crystal  symmetry  method  result
Ca2Ag3InGe4  P-4m2  r²SCAN  mean interband ε2 from 800 to 2500 nm 22
trigonal Hf8C3N3S2  P-3m1  r²SCAN  plasma frequency 3.07 eV; rms Fermi velocity 4.33 ×10⁵ m/s; resistivity times mean free path 25.5 ×10⁻¹⁶ Ω m²; lowest plasma frequency 2.53 eV; highest plasma frequency 3.30 eV; resistivity times mean free path along best axis 21.8 ×10⁻¹⁶ Ω m²
CsK2UF8  I4/mmm  r²SCAN+U  magnetisation 0.052 T
orthorhombic Zr3Ti4As4  Immm  r²SCAN  volume 17.8 Å³ per atom